formula & symmetry & method & net magnetic moment [μB/atom] \\
\hline
Mn$_{2}$Pd$_{2}$Pt & Immm, orthorhombic & DFT (r2SCAN) & 0.00 \\
W3MoCr4 & P4/mmm & DFT (r2SCAN) & 0.04 \\